{"compound": "Sr2FeO3F", "space_group": "No. 129", "method": "r²SCAN linear response", "magnon bandwidth by linear response [meV]": 100, "Curie-Weiss temperature by linear response [K]": -816, "magnon speed by linear response [km/s]": 41.5}
{"compound": "Zr4Ge3As", "space_group": "No. 221", "method": "GGA-PBE", "density [g/cm³]": 6.65, "cohesive energy [eV/atom]": 5.72, "states at Fermi level [per eV per atom]": 0.36}